DFT results

underdense amorphous InGaZnO$_4$ of density 4.75 g/cm³, O atom (neighbours Zn at 1.92 Å (which has 4 O), Zn at 1.94 Å (4 O), In at 2.04 Å (5 O)), defect-free, quenched sample 1, 1 eV broadening, energy scale calibrated to ZnO's measured peak; r²SCAN with a full core hole (remark: not checked against measurements; a learned potential made the glass); absolute height of the 1st of 3 peaks in the oxygen K-edge absorption spectrum: 0.85 Mb; O K-edge XAS peak cross-section (peak 2 of 3): 0.83 Mb; O K-edge absorption cross section at the 3rd of 3 peaks: 0.50 Mb
amorphous In-Ga-Zn oxide (In:Ga:Zn = 2:1:2), O atom (of a hydroxyl; neighbours In at 2.12 Å (which has 6 O), Zn at 2.15 Å (5 O), In at 2.34 Å (6 O); H at 1.005 Å; 1.0 Å from the defect) at interstitial H (charge +1; as a hydroxyl; nearest metals In at 2.5 Å, In at 2.7 Å, In at 2.8 Å, Zn at 2.8 Å and In at 2.9 Å), 1 eV broadening, energy scale calibrated to ZnO's measured peak; LAK with a full core hole on r²SCAN geometries (remark: not checked against measurements; a learned potential made the glass; includes a lasting rearrangement of the glass); absolute height of the 1st of 3 peaks in the oxygen K-edge absorption spectrum: 0.62 Mb; O K-edge XAS peak cross-section (peak 2 of 3): 0.93 Mb; O K-edge absorption cross section at the 3rd of 3 peaks: 0.99 Mb
indium gallium oxide (amorphous, 1 In per 1 Ga), O atom (neighbours In at 2.05 Å (which has 5 O), In at 2.09 Å (6 O), In at 2.09 Å (6 O)), defect-free, quenched sample 2, rearranged to a lower form, 1 eV broadening, energy scale calibrated to ZnO's measured peak; r²SCAN with half a core hole (remark: not checked against measurements; a learned potential made the glass); absolute height of the 1st of 3 peaks in the oxygen K-edge absorption spectrum: 0.94 Mb; O K-edge XAS peak cross-section (peak 2 of 3): 0.92 Mb; O K-edge absorption cross section at the 3rd of 3 peaks: 0.96 Mb
amorphous Ga2O3, O atom (neighbours Ga at 1.84 Å (which has 4 O), Ga at 1.90 Å (5 O), Ga at 1.91 Å (5 O)), defect-free, quenched sample 1, 1 eV broadening, energy scale calibrated to ZnO's measured peak; r²SCAN with half a core hole (remark: not checked against measurements; a learned potential made the glass); absolute height of the 1st of 3 peaks in the oxygen K-edge absorption spectrum: 1.14 Mb; O K-edge XAS peak cross-section (peak 2 of 3): 1.37 Mb; O K-edge absorption cross section at the 3rd of 3 peaks: 0.89 Mb